Simulation summary

Crystal	Symmetry	Case	Theory	Remark	Result
CuNiCo₆Al₄	I4/mmm, no. 139	-	DFT (r2SCAN)	doubtful	bulk modulus B 172 GPa
Cs₂K₂HgAs₂	R3̄m, no. 166	V_Cs⁰, calculated in a cell of 28 atoms	DFT (LDA)	doubtful	total spin magnetic moment of the cell 0.004 Bohr magnetons; maximum spin magnetic moment on a single atom 0.000 Bohr magnetons